Calculated properties

(11-20) C1 Ti1 Zr1 surface (R3m), 4.8-Å-thick slab
functional: PW91
electron work function: 2.65 eV

(001) B27-titanium monoboride surface, 6.8-Å-thick slab
functional: GGA-PBE
electron work function: 3.67 eV

Ag1 Cu1 In4, (100) film, ~10 Å thick, outermost In replaced by Al
functional: WC
electron work function: 4.19 eV

(100) ThCr2Si2-type BaPd2As2 surface, 6.7-Å-thick slab
functional: DFT-LDA
electron work function: 3.68 eV